Calculated properties

Pd-Ag-Zn compound PdAg2Zn4 (space group P2/m) by r²SCAN → E_f -0.13 eV per atom
Ca-Y-Ag compound Ca2YAg3 (space group P4/mmm) by r²SCAN → E_f -0.29 eV per atom
Sr2Au2Sn (space group Immm) by r²SCAN → E_f -0.80 eV per atom
barium cerium hafnium oxide (Ba3CeHf2O9) (space group P-3m1) by r²SCAN → E_f -3.56 eV per atom